Computed values

Crystal; Space group; Functional; Computed VBM–CBM gap [eV]
AlIn3NP3; Cm, #8; HSE06 hybrid DFT; 0.49